DFT results

K3Ca2HfO6 in C2/m, no. 12 by DFT-r2SCAN -> spin-wave stiffness 747 meV Å², exchange constant A 1.6 pJ/m